DFT results

TASK run on O vacancy near the interface of a-HfO2 on ML WSe2, 4.2 Å into the amorphous HfO2 from interface 2, at a site bonded to 3 Hf (remark: one site in one model; one charge is only metastable; a nearby site is lower; a lower state of another sort isn't counted; not converged with the cell's size; a lower structure may be missing; the same calculation in HSE06 missed its lab check) finished: defect level (+2/0) above the valence band edge of monolayer WSe2 = 1.52 eV